Simulation summary

* H interstitial in amorphous InGaZnO₄, charge state +1, present as –OH, cation shell of O: Zn (1.99 Å), Ga (2.01 Å), Zn (2.25 Å), second O neighbor of H at 1.7 Å: r2SCAN meta-GGA (remark: a learned potential made the glass; this method's wavenumbers just missed their lab check) O-H stretching vibration wavenumber without anharmonic correction 3210 1/cm, O–H bond distance 0.989 angstrom, Bader atomic charge of H 0.62 e